DFT results

| compound | system | functional | remark | O 1s XPS binding energy shift (initial-state approximation) referenced to the mean of all O sites in the defect-free film [eV] | O 1s binding energy shift in the initial-state approximation, relative to the same atom without the defect [eV] |
|---|---|---|---|---|---|
| a-InGaZnO$_{4}$ at a low density of 5.53 g/cm³ | O atom (bonded to 1 In, 1 Ga and 1 Zn; 3.08 Å from the defect) at interstitial H (charge +1; as a hydroxyl; nearest metals Ga at 2.4 Å, In at 2.7 Å, Ga at 2.8 Å, Zn at 2.9 Å and Ga at 2.9 Å) | r²SCAN | not checked against measurements; a learned potential made the glass; without the cell's charged background, about 0.2 eV higher per unit of positive charge; with the core hole its sign may differ | -0.17 | 0.32 |